r2SCAN on HSE06 geometries run on 4H-SiC (P63mc, No. 186), point defect Ni_Si, 4H polytype, charge -2, spin 1, on the hexagonal site of Si, about C3v symmetry, nucleus: C with 3 Si at 1.82 to 1.83 Å and 1 Ni at 2.02 Å, 2.02 Å from the atom with the most spin, mean of 3 alike finished: net spin on the atom (in its Voronoi cell) = 0.113 electrons
DD-PBE0 on HSE06 geometries run on Si, Sn_Si-Zn_Si, charge -1, spin 1/2, about C3v symmetry, nucleus: Si with 1 Zn at 2.33 Å and 3 Si at 2.33 to 2.35 Å, 3.83 Å from the atom with the most spin, mean of 3 alike finished: net spin on the atom (in its Voronoi cell) = 0.030 electrons
PBEsol on HSE06 geometries run on m-HfO2, point defect Ni_Hf, charge +2, spin 1, about C1 symmetry, nucleus: Hf with 7 O at 2.02 to 2.33 Å, 2.33 Å from the atom with the most spin (remark: a lower, rearranged state exists) finished: net spin on the atom (in its Voronoi cell) = -0.015 electrons
PBEsol on HSE06 geometries run on zinc-blende SiGe (F-43m, No. 216), P_Ge-V_Si, an ordered alloy, charge -1, spin 1, about C3v symmetry, nucleus: Ge with 3 Si at 2.41 to 2.43 Å, with the most spin, mean of 3 alike (remark: the ground state is unsure) finished: net spin on the atom (in its Voronoi cell) = 0.231 electrons